First-principles data

[r²SCAN] Y2ZnGa2 (C2/m, monoclinic): spin-wave exchange stiffness D = 525 meV Å², magnetic exchange stiffness (Aex) = 1.1 pJ/m
[r2SCAN with HSE06 band edges] TiGeO4 (P2_1/c, monoclinic), Cr dopant on a Ti site (Cr_{Ti}), in the growth that favours it most: formation energy E_f of the defect with charge +2 for a Fermi level at the top of the valence band = -0.79 eV, formation energy E_f of the defect with charge +1 for a Fermi level at the top of the valence band = -0.74 eV, formation energy E_f of the defect with charge 0 for a Fermi level at the top of the valence band = 0.18 eV
[r2SCAN+rVV10] Al(111) (Fm-3m) on a Si2N2O(100) (Cmc2_1) substrate (remark: this method failed a lab check: work of separation): work of interfacial separation = 2.21 J/m²
[r2SCAN with HSE06 band edges] V2O3(SeO4)2 (C2/c, monoclinic), vacancy on the O sublattice (v_{O}), site 8f at 0.15 0.12 0.91, in equilibrium with the phases into which the crystal would decompose (remark: further charges may be stable): formation energy E_f of the defect with charge +1 for a Fermi level at the top of the valence band = -0.73 eV
[r2SCAN+U] BaEuSiS4 (P21/m): Curie temperature = 2.0 K, mean-field transition temperature TMF = 3.9 K, Curie–Weiss temperature = 3.9 K, magnon energy bandwidth = 0.53 meV, spin-wave exchange stiffness D = 0.69 meV Å², magnetic exchange stiffness (Aex) = 0.01 pJ/m
[r2SCAN with HSE06 band edges] SrHg2O2Cl2 (P21/c), Li on Hg's site, site 4e at 0.4 0.67 0.37, in equilibrium with the phases into which the crystal would decompose: E_form (EF at midgap) = 1.18 eV
[r2SCAN with HSE06 band edges] Yb/InGaP2(110) (remark: this method failed a lab check: a barrier's change between two contacts on one III–V crystal; this method failed a lab check: a barrier's change between two nitrides or other such compounds on Si or Ge): Schottky barrier Φn = 0.60 eV
[r2SCAN with HSE06 band edges] Sr2GeO4 (Pna2_1, orthorhombic), Cl dopant on an O site (Cl_{O}), site 4a at 0.14 0.33 0.61, in the growth that favours it most: formation energy E_f of the defect with charge +1 for a Fermi level at the top of the valence band = -0.95 eV
[r2SCAN + SOC] VMo3Se8 (P-6m2, hexagonal): local orbital moment on V for spin quantisation along the a axis = 0.007 μ_B
[r2SCAN+rVV10 shifted to the HSE06 gap] Ba2EuCl7 (P2_1/c, monoclinic): 589 nm absorption coefficient due to k-conserving transitions = 7.8 per μm
[r²SCAN] CoSb3 (Im-3, cubic), at 600 K: frequency below which phonons contribute 50% of κL in 100 nm grains = 56 cm-1, frequency below which phonons contribute 90% of κL in 100 nm grains = 129 cm-1
[r²SCAN] Y4RuIr (C2/c, monoclinic): main component Vzz of the EFG tensor at Ir = 16.6 ×10²¹ V/m², electric field gradient asymmetry η at the iridium nucleus = 0.66
[r²SCAN] Ca6Al2O (C2/m, monoclinic): E_hull = 51 meV atom⁻¹, E_coh = 3.32 eV/atom, density of states at the Fermi energy = 0.12 per eV per atom, γ_bare = 2.52 mJ/(mol K²)
[r2SCAN+rVV10] AgAl3As2Te2 (P-4m2): lattice vibrational free energy at 200 K = 9 meV atom⁻¹
[r²SCAN] TiNb3Mn8 (Cm, monoclinic): E_hull = 33 meV atom⁻¹
[r2SCAN + SOC] Ba2GaRuO6 (Fm-3m, cubic): μ_orb of Ru (spins ∥ c) = -0.019 μ_B, local orbital moment on Ru for spin quantisation along the a axis = -0.017 μ_B
[r²SCAN] Ti3PtO (I4/mcm): Pugh's ratio B/G = 4.05
[HSE] amorphous Hf16.67Si16.67O66.67 (at.%), Au interstitial defect (Au_{i}), mean over sites (remark: this method failed its lab check; a learned potential made the glass): ε(1-/1+) − Ev = 3.33 eV, Ec − ε(1-/1+) = 2.61 eV
[r²SCAN] SrIrInGa (R3m, rhombohedral): magnitude of e²qQ/h at the Ir site = 439 MHz, max. NQR freq. (Ir) = 219 MHz
[r²SCAN] V6PdGe (Pm-3, cubic): Re εr at 633 nm wavelength = -4.7
[HSE] Ag2Mn3O8 (C2/m, monoclinic): highest Mn on-site moment magnitude within atom-centered spheres = 2.84 μ_B, highest Ag on-site moment magnitude within atom-centered spheres = 0.42 μ_B, highest O on-site moment magnitude within atom-centered spheres = 0.23 μ_B
[r2SCAN+rVV10] TlErP2Se6 (P21): square root of the per-axis mean-square displacement (MSD) of Tl at 298 K = 0.162 Å, square root of the per-axis mean-square displacement (MSD) of Er at 298 K = 0.104 Å, square root of the per-axis mean-square displacement (MSD) of P at 298 K = 0.100 Å, square root of the per-axis mean-square displacement (MSD) of Se at 298 K = 0.117 Å
[DD-RSH-CAM] anatase TiO2 (I4_1/amd, tetragonal), Si interstitial defect (Si_{i}) (remark: this method failed its lab check on such levels): Ec − ε(3+/4+) = 0.27 eV
[HSE06 + SOC] SrLaAgTe2S (Cmcm, orthorhombic): intrinsic S at 600 K = -7 μV K⁻¹